DFT results

[DFT (r2SCAN)] NiRhSn4 (P4/mmm, no. 123): G-modulus = 39.5 GPa, Young's modulus E = 105 GPa, lateral contraction ratio ν = 0.33, mass density = 8.54 g/cm^3, bulk modulus B = 103 GPa, universal elastic anisotropy index = 0.04